Computed values

crystal; symmetry; method; average linear thermal expansion coefficient at 300 K (PBEsol) [ppm/°C]; mean linear CTE (300–1000 K, PBEsol) [ppm/°C]; thermodynamic Gruneisen parameter γth from PBEsol at T = 300 K; PBEsol thermal pressure coefficient at 300 K [MPa/K]; experiment
UMoC2; Pnma; PBEsol, quasi-harmonic to first order; 4.9; 6.12; 1.43; 3.83; linear thermal expansion coefficient 8.6 10⁻⁶/K (neutron diffraction)